First-principles data

amorphous Si3N4 with 4.3 F and 4.3 NH per nm², Cl atom (bonded to Zr; one of 4 alike) of intact adsorbed ZrCl4, coverage 0.86 per nm² by r2SCAN+rVV10 (remark: one small patch, and a learned potential made the glass; the surface is metastable, as it has a lower form) → Cl–Zr bond length 2.37 Å, height along the surface normal, measured from the adsorbate-free slab's topmost heavy atom 1.8 Å